Crystal; Case; Functional; Remark; Stable charge with the Fermi level at the VBM of Si0.75Ge0.25 [e]; Stable charge with the Fermi level at the CBM of Si0.75Ge0.25 [e]
SiO2 on Si0.75Ge0.25(001) strained to Si; Si dangling bond (backed by two Si and one Ge, a model of the Pb1 centre) near the interface, 1.0 Å into the Si0.75Ge0.25 from interface 1; TASK; "one site in one model; shallow levels aren't counted"; 0.00; -1
a Si dangling bond (backed by two Si and one Ge) near the interface of HfO2/SiO2 on Si0.75Ge0.25(001) strained to Si; 0.5 Å into the Si0.75Ge0.25 from interface 1, the upper (001) face of Si0.75Ge0.25 against SiO2; DFT-r2SCAN; "one site in one model; shallow levels aren't counted"; 0.00; -1
V_Si near the interface of a pseudomorphic Si0.75Ge0.25 epilayer on Si(001); depth 4.8 Å in Si (interface 1), site coordinated by 4 Si; DFT-r2SCAN; "one site in one model; shallow levels aren't counted"; 0.00; -2